Within r²SCAN, Cu substituting for Mg in MgIn8 [I4/mmm] (1 in 4) (remark: doubtful) is found to have a ΔE_sub of 0.96 eV.